Computed values

| formula | space group | method | formation energy [eV per atom] |
|---|---|---|---|
| MnSeO4F | Pnma | PBE+U | -1.61 |
| MgCdZnTe3 | P3m1, no. 156 | DFT (LDA) | -0.52 |
| In4Te2SeS | P3m1, no. 156 | DFT (LDA) | -0.40 |
| TiBrCl | P4/nmm, no. 129 | DFT (PBE) | -1.04 |